Calculated properties

r2SCAN+rVV10 gives RbGeCl2F (space group P21/m) an electron mass (along b) of 1.4 m_e, an electron mass (at 6° from c) of 6.1 m_e and an electron mass (at 6° from the normal to the bc plane) of 14 m_e.